Simulation summary

compound & space group & theory & density [g/cm³] & mean distance to the nearest neighbour [Å] & lattice constant a [Å] & lattice constant c [Å] & mean distance from the Cu site to its 7 nearest neighbours [Å] \\
\hline
trigonal AgCu$_{2}$LaBi$_{2}$ & P$\bar{3}$m1, no. 164 & GGA-PBEsol & 10.04 & 2.816 & 4.533 & 7.364 & 2.787 \\